DFT results

crystal  space group  system  theory  remark  result
Nb3Pt2  P63/mmc  -  HISS  -  volume 19.0 Å³/atom
CaFeSb2  P4/nmm  -  PBEsol  -  volume 22.7 Å³/atom
MgGeN2 (magnesium germanium nitride)  R-3m  uniaxial [1-100] strain of -0.5%  PBEsol  -  volume 9.4 Å³/atom
Pb2YNbO6  C2/m  biaxially strained by +2.4% in the (001) plane, cell otherwise fixed  HSE06  -  mean distance to the nearest neighbour 2.147 Å; shortest distance from Y to its first shell of neighbours 2.288 Å; longest distance from Y to its first shell of neighbours 2.290 Å
GeH3BCl5AsSi  P21/m  pressure: 1 GPa  LDA  -  hole mass (harmonic mean over directions) 1.215 m_e
Zr3TiS8  R-3m  at 3 GPa  r²SCAN+D3(BJ)  -  volume 20.9 Å³/atom
C9H6FeO8  P-1  -  r²SCAN+D3(BJ)  -  calculated smallest direct gap 2.554 eV
LaYCu2Si2  P-3m1  -  SevenNet-0 (machine-learned potential)  -  bulk modulus 86 GPa
ReMo3SSe7  Pm  -  rev-vdW-DF2  -  energy of formation -0.59 eV/atom
CSe2 (carbon diselenide)  Pa-3  pressure: 3 GPa  GAM  doubtful: it includes the strain energy of another functional's geometry  enthalpy relative to the P42/mnm structure -12.68 meV/atom
N (nitrogen)  C2/m  pressure: 1 GPa  HSE06+D3  -  mean electron mass 1.80 m_e
Pt3PdSe8  R-3m  -  r²SCAN+D3(BJ)  -  volume 22.4 Å³/atom